First-principles data

[ωB97M-V without VV10//ωB97X-D3(BJ)] gaseous WBr5, name: tungsten pentabromide (remark: not checked against measurements): mean static electronic polarizability volume α′ = 24.3 Å3
[HSE06 ΔSCF] bilayer of a-Al₂O₃ on top of a-InGaZnO₄, In atom (bonded to 5 O at 2.05 to 2.32 Å; 6.9 Å into the amorphous InGaZnO4 from the interface) in a stack (remark: atoms' shifts narrowly missed their lab check; one small model of the interface): ΔE_B(In 3d) referenced to the average line position inside the a-InGaZnO₄ layer = -0.03 eV
[HSE06 on r2SCAN geometries] non-crystalline InGaZnO₄, O atom (bonded to 2 In, 1 Ga and 1 Zn at 1.85 to 2.42 Å), sample 6, generated by quenching, no defect introduced (remark: such values missed their lab check; a learned potential made the glass): oxygen-17 quadrupolar coupling C_Q = -2.86 MHz
[r2SCAN+rVV10] clean Ru(0001), HfCl4 adsorbed on a full inhibitor layer of butylamine (bound by BuNH2 → C4H10N* + ½ H2; 2.5 per nm²), lateral cell area: 1.57 nm²: shortest distance from the molecule's Cl to an inhibitor's H = 2.45 Å, shortest distance from the molecule's Hf to an inhibitor's N = 2.25 Å, precursor Hf height above the top non-hydrogen atom of the undisturbed layer = 0.6 Å, adsorbate net charge from Bader analysis = -0.16 e
[r²SCAN] monoclinic tetraboron carbide (B₄C) (Cm), S substituting for C, lattice site of multiplicity 2 and Wyckoff letter a, bonded to 6 B, bond lengths averaging 1.74 Å: Bader charge on S for defect charge state q = +2 = -1.33 e, Bader charge on S for defect charge state q = 0 = -1.47 e, Bader charge on S for defect charge state q = -1 = -1.44 e, Bader charge on S for defect charge state q = -2 = -1.54 e
[HSE06] elemental silicon (Si), Y in an interstitial position, most stable geometry for each charge state: ΔE^f (q = +2, E_F = E_v, hydrostatic, ΔV/V_0 = -1.5%) = 237 meV, ΔE^f (q = +2, E_F = E_v, hydrostatic, ΔV/V_0 = +1.5%) = -229 meV, change in defect formation energy at -2% biaxial strain in the (001) plane, most favorable orientation, charge state +2, Fermi level at the VBM = 547 meV, change in defect formation energy at +2% biaxial strain in the (001) plane, most favorable orientation, charge state +2, Fermi level at the VBM = -106 meV, change in defect formation energy at -1% strain under uniaxial stress along [110] for charge state +2, most favorable orientation, Fermi level at the VBM = 231 meV, change in defect formation energy at +1% strain under uniaxial stress along [110] for charge state +2, most favorable orientation, Fermi level at the VBM = -21 meV
[PBE0-D3(BJ)] the gas-phase reaction Hf(CF3)(NMe2)3 → Hf(CF3)(NMe2)2 + NMe2: Hf-N internuclear distance to the outgoing ligand in the undissociated reactant = 2.009 Å, Wiberg-Mayer bond order to the leaving group (total) = 1.05, relaxed force constant of the breaking bond = 328 N/m, sum of Bader atomic charges over the leaving ligand in the reactant = -0.56 e, unrelaxed electronic dissociation energy = 432 kJ/mol
[transition-state theory on optB88-vdW//r2SCAN+rVV10] clean W(110), reaction AlMe3 → C3H8Al* + H* (by C-H scission; AlMe3 = trimethylaluminium) at a full inhibitor layer of acetic acid (bound by AcOH → C2H3O2* + ½ H2; 7.4 per nm²), surface cell area 1.48 nm², p = 10 Pa (remark: not checked against measurements; assumes that the H is carried off; the inhibitors move aside, over an unknown barrier; with estimated vibrations): base-10 logarithm of the per-site net rate in s⁻¹ at 150 °C, assuming no competing reactions = -32.7, base-10 logarithm of the per-site net rate in s⁻¹ at 250 °C, assuming no competing reactions = -26.6, base-10 logarithm of the per-site net rate in s⁻¹ at 350 °C, assuming no competing reactions = -22.6
[LAK on r2SCAN geometries] amorphous In-Ga oxide (In:Ga = 3:1), Ga atom (bonded to 4 O; 3.17 Å from the defect) at interstitial H (charge +1; as a hydroxyl; nearest metals Ga at 2.5 Å, In at 2.7 Å, Ga at 2.9 Å, Ga at 3.2 Å and In at 3.2 Å) (remark: such values missed their lab check; a learned potential made the glass): ⁷¹Ga NMR quadrupolar coupling parameter C_Q = -18.4 MHz
[rev-vdW-DF2] CHC on Si-terminated Mo₃Si(110): net Bader charge of the adsorbate = -1.98 e, ΔΦ_ads at an area of 1.35 nm² per adsorbate = 0.01 eV, wavenumber of the stiffest harmonic adsorbate mode = 2843 cm^-1
[PBE0-D3(BJ)//ωB97X-D3(BJ)] gas-phase dissociative electron attachment e⁻ + PMe2Ph → PMe2 + Ph⁻ (remark: not checked against measurements): thermodynamic threshold energy at 0 K = 2.55 eV
[r2SCAN+rVV10//rev-vdW-DF2] reaction Ir(MeCp)* + O* → Ir* + cyclo[C(CH3)(O)CHCHCHCH]* on Ir(111) (remark: the same calculation in rev-vdW-DF2 missed its lab check; the saddle is only one stage's, and another may be higher; a much lower path may exist; DFT didn't follow the whole path): activation barrier with respect to the separately adsorbed reactants = 2.15 eV
[HSE06] O-vacancy defect near the interface between SiO₂ and Si(111), a-SiO₂ side, 3.8 Å from interface 2, site with 2 Si nearest neighbors (remark: one site in one model; a metastable level; this method missed its lab check): thermodynamic charge-state transition energy (+2/+1) from the top of the silicon valence band = 0.30 eV, E_c − E(+2/+1), Si = 0.82 eV, Fermi level above the amorphous SiO₂ VBM at which charge states +2 and +1 have equal formation energy = 3.90 eV, depth of the (+2/+1) defect level below the conduction band edge of amorphous SiO₂ = 3.57 eV
[LC-ωPBE-D3(BJ)/SMD//B3LYP-D4] aqueous oxidation of the Ge-Si bond of GeH2-Si on an edge of a ten-atom cage cut from silicon and capped with H, as on a (100) face, with Si elsewhere (a cluster model of SiGe) by HO2⁻, 3 additional explicit water molecules, 1 M etchant, stepwise oxidation (remark: this method missed its lab check; the change with temperature is unreliable; ωB97M-V's barriers for Ge and SiGe are far above those from measured etch rates): log₁₀(k_TST/s⁻¹) per bond (80 °C, [etchant] = 1 M) = -2.3
[r²SCAN] a-InZnO (In:Zn = 1:3), O atom (neighbours Zn at 1.86 Å (which has 4 O), Zn at 1.90 Å (4 O), Zn at 1.92 Å (4 O); 3.65 Å from the defect) at interstitial H (charge -1; as H on metal; nearest metals Zn at 1.7 Å, Zn at 1.7 Å, Zn at 2.5 Å, Zn at 2.7 Å and Zn at 2.8 Å) (remark: such values missed their lab check; a learned potential made the glass; usually not the lowest form at this charge): oxygen-17 quadrupolar coupling C_Q = 4.85 MHz, η (EFG) = 0.23
[scalar-relativistic r2SCAN] free pair of neutral iridium and thallium atoms, lowest potential curve found, separated-atom asymptote set to zero (remark: not checked against measurements; lacks spin-orbit coupling, which matters here): energy relative to the separated atoms at R = 1.2 Å = 149.3 eV, energy relative to the separated atoms at R = 1.3 Å = 96.51 eV, energy relative to the separated atoms at R = 1.4 Å = 62.13 eV, energy relative to the separated atoms at R = 1.5 Å = 39.67 eV, energy relative to the separated atoms at R = 1.6 Å = 24.99 eV, energy relative to the separated atoms at R = 1.8 Å = 9.030 eV
[transition-state theory on HSE06-D3(BJ)//r2SCAN+rVV10 with a ωB97M-V cluster correction] β-Si3N4(0001) with 6.0 NH2 and 6.0 NH per nm², etch step (*N)ZrF3 + HF(g) → *NH + ZrF4(g) (HF breaking the last Zr-N back bond; once the site has reacted with 2 HF; Zr in place of the reacting Si atom; the site also has a dative bond to *NH2), 1.50 nm² cell (remark: r2SCAN+rVV10 missed its lab check on barriers; the products lie above the transition state): log10 of the reaction rate per free site in s⁻¹ from the gas phase at 1 Torr and 250 °C = -1.4, log10 of the reaction rate per free site in s⁻¹ from the gas phase at 1 Torr and 600 °C = 0.2
[r2SCAN ΔSCF on r2SCAN+rVV10 geometries] bare RuAl(110) surface, surface Ru atom (bonded to 6 Al and 4 Ru, and to C of the adsorbate; 0.1 Å above the adsorbate-free surface's top heavy atom; Ru-Al 2.54 to 2.64 Å, Ru-Ru 2.92 to 3.11 Å, Ru-adsorbate C 2.29 Å) beside reacted W(CO)6 (split into C4O4W (on Al and Ru) and 2 × CO (on Ru)), θ = 1.00 nm⁻² (remark: its lab check passed, but had no case like this; other products may be lower): Ru 3d5/2 relative binding energy (substrate line set to zero) = -0.07 eV, ΔBE_initial(Ru 3d5/2) vs. substrate peak = 0.00 eV, final-state (screening) contribution to the Ru 3d5/2 binding energy shift from the substrate line = -0.07 eV
[r²SCAN] copper (Cu), Cu-vacancy-assisted migration of Cu-site Ti, path: the lowest for long-range travel (remark: a rival form or path lies close; the same calculation in PBEsol missed its lab check): ΔV_m (> 0 if the migration barrier rises under compression) = 2.0 Å3, rate of change of the diffusion barrier with equibiaxial tensile strain in the (111) plane, lowest value over orientations = -34 meV/%, biaxial strain sensitivity of the activation energy for migration, (111) plane, tension positive, signed maximum over orientations = -19 meV/%, minimum strain derivative of the migration barrier over orientations, uniaxial stress along [100] (tensile strain positive) = -64 meV/%, highest change in migration barrier per unit tensile strain over all orientations, uniaxial stress along [100] = 40 meV/%
[r2SCAN+rVV10//rev-vdW-DF2] cyclo[CCHCHCHCH] adsorbed on Si-terminated CoSi2(111) precovered with 2.0 Co(Cp) per nm², 1.49 nm² cell (remark: the same calculation in rev-vdW-DF2 missed its lab check on clean surfaces): ΔE_form (ref. CH₄(g) and H₂(g)) = 6.51 eV
[B3LYP-D4/C-PCM] the first transition state in the aqueous cleavage of the Ge-Sn bond of GeF3-SnH3 (a cluster model of GeSn) by HF2⁻, 3 further explicit waters, etchant at 1 mol/L, associative path; at this point: Ge-F forms and H transfer: Ge-Sn bond distance (bond to the leaving group) = 2.631 Å, magnitude of the imaginary vibrational frequency = 48 cm^-1, length of the partially formed Ge-F bond = 2.437 Å, angle of the bond being formed to the leaving-group bond = 76 deg
[ωB97M(2) with measured sublimation enthalpies and rev-vdW-DF2's formation energy of the solid] reaction RhF6(g) + 5 SiH2I2(g) → RhSi(s) + 3/2 SiF4(g) + 5/2 SiI4(g) + 5 H2(g) (remark: the same calculation in ωB97M-V missed its lab check): enthalpy of reaction at 298 K = -19.48 eV
[PBE0-D3(BJ)//ωB97X-D3(BJ)] process RhCl(CO)₃(g) + e⁻ → Rh(CO)₃(g) + Cl⁺(g) + 2e⁻ (remark: not checked against measurements): thermodynamic threshold energy at 0 K = 16.58 eV
[r2SCAN+rVV10] one Al adatom on free-standing monolayer 1H-MoS₂ with one Mo replaced by Re, where the atom settles on the sheet: electrons lost by Al according to Bader charge analysis = 1.03 e, Hirshfeld moment on Al = 0.00 μ_B, total spin magnetic moment = 0 μ_B, distance of closest approach between Al and S atoms = 2.52 Å, distance of closest approach between Al and Mo atoms = 3.25 Å
[r²SCAN] Si:In (Fd-3m, [In] = 9.2×10²⁰ cm⁻³, 1.85% of Si sites), periodically repeated neutral dopants, lattice constants fixed at the undoped r2SCAN values: average relative change in lattice parameter for an unconstrained cell = 0.365 %, linear lattice strain per unit dopant concentration = 3.98 Å3
[ωB97M-V//ωB97X-D3(BJ)] gas-phase proton-transfer reaction ScBr₃ + CH₃OH → Sc(CH₃O)Br₂ + HBr (remark: this method missed its lab check on transition metals' reaction enthalpies): reaction enthalpy ΔH_r (298 K) = 5.2 kJ/mol, ΔG of reaction at 100 °C and 1 bar = 4.2 kJ/mol, ΔG of reaction at 200 °C and 1 bar = 4.2 kJ/mol, ΔG of reaction at 300 °C and 1 bar = 4.1 kJ/mol, ΔG of reaction at 400 °C and 1 bar = 3.9 kJ/mol
[ωB97X-D3(BJ)] gaseous Ta(tBu)Cl4⁺, doublet, cation of: (tert-butyl)tetrachlorotantalum: Hirshfeld atomic charge of Ta = 0.69 e, t-butyl Hirshfeld charge = 0.26 e, net charge on each Cl atom from Hirshfeld population analysis = 0.01 e, Hirshfeld atomic spin population of tantalum = 0.17, Hirshfeld spin population on the tert-butyl ligand = 0.74, unpaired spin population on each chlorine from Hirshfeld analysis = 0.02
[r2SCAN ΔSCF on r2SCAN+rVV10 geometries] hydroxylated α-cristobalite SiO₂(101) (single silanols, 4.9 OH/nm²), O atom (in CH3Cl3MoO; bonded to C and Mo) of the adsorbed product of the step O-MoCl4* + MeOH → O-MoCl3(OMe)* + HCl (earlier: MoCl5 binds at O-H and loses Cl as HCl), θ = 0.61 nm⁻² (remark: its lab check passed, but had no case like this; the product may have lower forms): binding energy E_b of the oxygen 1s level with respect to the vacuum level of the surface without adsorbates (calibrated to one measured line) = 538.13 eV, O 1s relative binding energy (substrate line set to zero) = 0.16 eV, ΔBE_initial(O 1s) vs. substrate peak = 1.57 eV, final-state (screening) contribution to the O 1s binding energy shift from the substrate line = -1.41 eV
[r2SCAN+rVV10] (001)-oriented polar orthorhombic Hf₀.₅Zr₀.₅O₂ film (space group Pca2_1) between two short-circuited IrAl(110) electrodes, idealized single-domain stack with sharp interfaces, ordered alloy film of 8 cation planes, its in-plane lattice imposed on IrAl (CsCl prototype), polarization taken as the change from cubic fluorite (remark: the same calculation in HSE06 missed its lab check): electron injection barrier at the electrode from which the polarization points away = 2.24 eV, electron barrier Φ_e at the interface with positive bound polarization charge = 2.23 eV, hole SBH at the interface on the tail side of the polarization vector = 2.39 eV, hole Schottky barrier height with polarization pointing toward the interface = 2.39 eV
[r²SCAN] Ag atom at the Cu/Ta₂N coincidence interface with Cu(111) parallel to Ta-terminated trigonal Ta₂N(0001), 1 solute per 0.72 nm², 13:9 surface unit cell match, twist angle 13.9°, Ta₂N strain -1.2% and -1.2% (remark: this method missed its lab check; an idealized interface, with no sites tried inside the Ta2N; the conductor would break within itself first): effect of solute on work of separation, per solute atom, Rice-Wang (positive = cohesion-enhancing, negative = embrittling), Ta₂N-side fracture surface carrying the solute = -0.59 eV, solute-induced change in the work of separation per unit area, with the solute left on the Ta₂N fracture surface = -0.13 J m-2
[ωB97M-V//r2SCAN+rVV10] (10-14)-oriented MnCl₂ surface, reaction Mn* + CO(g) → Mn(CO)* at a top Mn atom (originally bonded to 5 Cl), lateral cell area of 1.58 nm² (remark: not checked against measurements): reaction energy of the ligand's uptake = -0.36 eV
[rev-vdW-DF2] (0001)-oriented α-Al₂O₃ with a hydroxylated surface (15.3 bridging OH sites/nm²), band of the O-Si stretch of SiH3 bonded to O (mixed with the antisymmetric deformation of SiH3 bonded to O; skeletal bend at Al bonded to six O; one mode per cell) at the reacting site after the step O-H* + SiH3(NSi2H6) → O-SiH3* + disilazane, lateral cell size 1.4 nm² (remark: not checked against measurements; the product may have lower forms): infrared intensity I_⊥ (per cell, field perpendicular to the surface plane) = 3.9 km/mol